Formula & Space group & Method & Remark & Formation energy referenced to the Fm-3m phases of RbF and CsF [meV per atom] \\
\hline
ordered Cs0.75Rb0.25F & No. 221 & AM05 & doubtful: it includes the strain energy of another functional's geometry & 8.679 \\